Calculated properties

We ran r2SCAN on missing O atom with F added, near the boundary of amorphous Al₂O₃ on amorphous In₃GaZn₂O₈ (0.4 Å into the a-Al₂O₃ from interface 2) (remark: one site in one model; a nearby site is lower; a lower state of another sort isn't counted; includes a wider rearrangement of the stack; a lower structure may be missing; not checked against measurements) and found that its binding energy (positive if bound) relative to interstitial F 4.8 Å into the amorphous Al2O3 (Fermi level at the VBM of amorphous In3GaZn2O8) is 1.66 eV, its binding energy (positive if bound) relative to interstitial F 4.8 Å into the amorphous Al2O3 (Fermi level at mid-gap of amorphous In3GaZn2O8) is 1.66 eV and its binding energy (positive if bound) relative to interstitial F 4.8 Å into the amorphous Al2O3 (Fermi level at the CBM of amorphous In3GaZn2O8) is 1.66 eV.